Calculated properties

Within r²SCAN+rVV10, orthorhombic Mg4TeSe3 [Pmn21] is found to have a net spin moment of 0.00 μ_B/atom.
Within r²SCAN, tetragonal Re2Au5Al2Si2 [I4/mmm] is found to have an elastic shear modulus of 71 GPa and a Young modulus of 189 GPa.
A Cd atom occupying an In lattice site (Cd_{In}) in monoclinic InGa2Te3 [C2/m] was studied in the study of a defect (r²SCAN+rVV10, against HSE06's band edges), where its energy of formation of the defect with the Fermi energy at the gap centre, in the growth limit that favours it equals 0.33 eV.
Within the study of adsorption in HSE06+D4 (starting from r²SCAN's structures), chalcopyrite copper indium telluride (110) is found to have a CO adsorption energy (HSE06+D4) of -0.60 eV.
Within r²SCAN+U+rVV10, triclinic (H3O)PbFe5(HSO4)6(SO4)6 [P1] (remark: the magnetic order is undecided) is found to have a largest site-resolved magnetic moment of 4.05 Bohr magnetons.
Within r²SCAN, a H interstitial defect (H_{i}) in cubic Ru4ZnSi3 [Im-3m] is found to have an E_bind (single H interstitial) of -0.79 eV, a relaxation volume of one H interstitial of 5.5 Å3 and a change in total magnetic moment of the cell on adding one H atom of 0.00 Bohr magnetons.
hexagonal Ti5CuSb3 [P63/mcm] was studied in PBEsol, where its net spin moment equals 0.00 μ_B/atom.
The (01-15) surface of HgZr4N3 [R-3m] was studied in r²SCAN, where its work function φ equals 3.09 eV.
A neutral Ni vacancy in VWNiPt3 [Pmm2] (Ni-rich) was studied in r²SCAN, where its formation enthalpy equals 1.71 eV.
rhombohedral TlNi15CrSi7O32 [R3m] was studied in r²SCAN+U, where its density equals 5.66 g/cm3 and its energy above the lowest-energy combination of other phases equals 26 meV/atom.
rhombohedral Mg5Ta3N8 [R-3m] was studied in r²SCAN, where its volume per atom equals 10.4 A^3/atom.
hexagonal Zn2ScGaO5 [P63/mmc] was studied in G0W0 with spin-orbit coupling, where its calculated energy band gap equals 4.38 eV.